First-principles data

r²SCAN predicts that La2O7SbSc in Imma, #74 has a highest polar longitudinal frequency of 696 cm-1.
r²SCAN predicts that BaSrLaBiO6 in P-1 has a highest polar longitudinal frequency of 617 cm-1.